Simulation summary

ordered Mg₀.₅Zn₀.₅O (P3m1) by RPA@r2SCAN -> relative energy E_rel (reference: P4/mmm structure) 3.88 meV/atom